Relaxed structures from a DFT study of Ti on Mo's site next to interstitial H in MoS2 (P63/mmc); 2H polytype, at the measured lattice

They can include metastable forms, forms that only their symmetry keeps from distorting, and reference structures, such as a clean host or a free molecule. Many lattices were held, and may come from another functional. Learned potentials proposed many of the starting structures, and made any amorphous part.

A supercell with the defect (1 H, 39 Mo, 80 S and 1 Ti atoms, charge -1), relaxed in r2SCAN:
121
Lattice="12.676 0 0 1.5845 -2.7444 -12.324 1.5845 13.7222 0" pbc="T T T"
S 3.165 -1.821 -10.8
S 6.327 -1.802 -10.814
S 9.513 -1.8 -10.813
S 12.675 -1.818 -10.799
S 4.744 0.926 -10.806
S 7.918 0.93 -10.803
S 11.094 0.932 -10.804
S 14.261 0.919 -10.804
S 3.165 3.663 -10.805
S 6.325 3.658 -10.808
S 9.504 3.67 -10.8
S 12.684 3.659 -10.807
S 4.744 6.403 -10.805
S 7.902 6.394 -10.809
S 11.106 6.395 -10.808
S 14.264 6.404 -10.805
S 3.166 9.153 -10.8
S 6.324 9.153 -10.802
S 9.505 9.154 -10.756
S 12.685 9.155 -10.801
Mo 7.919 -0.899 -9.253
Ti 9.502 7.249 -9.26
Mo 7.871 10.117 -9.253
Mo 11.137 10.119 -9.252
Mo 1.583 -0.905 -9.246
Mo 4.749 -0.894 -9.247
Mo 11.09 -0.89 -9.247
Mo 3.165 1.837 -9.248
Mo 6.325 1.836 -9.249
Mo 9.506 1.841 -9.25
Mo 12.683 1.836 -9.248
Mo 4.746 4.574 -9.248
Mo 7.902 4.56 -9.25
Mo 11.106 4.561 -9.25
Mo 14.262 4.575 -9.248
Mo 3.166 7.317 -9.248
Mo 6.314 7.324 -9.249
Mo 12.694 7.326 -9.249
Mo 4.746 10.07 -9.246
Mo 14.262 10.072 -9.246
S 9.504 9.151 -7.816
S 1.585 0.922 -7.691
S 4.745 0.929 -7.69
S 7.918 0.929 -7.698
S 11.093 0.936 -7.693
S 3.165 3.664 -7.691
S 6.326 3.658 -7.69
S 9.504 3.67 -7.699
S 12.683 3.659 -7.69
S 4.745 6.403 -7.691
S 7.901 6.391 -7.696
S 11.106 6.392 -7.697
S 14.263 6.405 -7.691
S 3.166 9.152 -7.693
S 6.322 9.151 -7.695
S 12.687 9.153 -7.695
S 4.749 11.904 -7.693
S 7.913 11.926 -7.689
S 11.096 11.928 -7.689
S 14.259 11.907 -7.693
H 9.499 9.42 -6.485
S 1.587 -0.92 -4.633
S 4.756 -0.919 -4.631
S 7.924 -0.917 -4.63
S 11.093 -0.918 -4.632
S 3.172 1.825 -4.634
S 6.34 1.824 -4.633
S 9.509 1.826 -4.634
S 12.678 1.825 -4.635
S 1.587 4.57 -4.636
S 4.756 4.569 -4.636
S 7.924 4.57 -4.635
S 11.094 4.57 -4.635
S 3.172 7.315 -4.635
S 6.34 7.314 -4.634
S 9.509 7.312 -4.629
S 12.679 7.314 -4.635
S 4.756 10.058 -4.632
S 7.922 10.061 -4.623
S 11.097 10.061 -4.624
S 14.264 10.058 -4.633
Mo 1.587 0.911 -3.079
Mo 4.755 0.911 -3.077
Mo 7.925 0.911 -3.076
Mo 11.094 0.912 -3.078
Mo 3.171 3.655 -3.08
Mo 6.34 3.655 -3.08
Mo 9.509 3.656 -3.079
Mo 12.679 3.655 -3.08
Mo 1.587 6.4 -3.081
Mo 4.756 6.4 -3.08
Mo 7.923 6.399 -3.078
Mo 11.096 6.399 -3.078
Mo 3.172 9.144 -3.077
Mo 6.338 9.141 -3.074
Mo 9.509 9.142 -3.068
Mo 12.681 9.142 -3.076
Mo 4.756 11.888 -3.076
Mo 7.926 11.892 -3.073
Mo 11.093 11.892 -3.074
Mo 14.263 11.888 -3.077
S 3.17 1.827 -1.524
S 6.34 1.827 -1.522
S 9.51 1.828 -1.523
S 12.679 1.827 -1.524
S 1.587 4.57 -1.525
S 4.756 4.57 -1.525
S 7.924 4.57 -1.523
S 11.095 4.57 -1.524
S 3.171 7.313 -1.524
S 6.339 7.312 -1.521
S 9.509 7.311 -1.519
S 12.68 7.313 -1.522
S 1.588 10.059 -1.521
S 4.755 10.059 -1.52
S 7.923 10.06 -1.517
S 11.096 10.06 -1.519
S 3.171 12.804 -1.522
S 6.34 12.804 -1.519
S 9.509 12.806 -1.517
S 12.679 12.806 -1.521
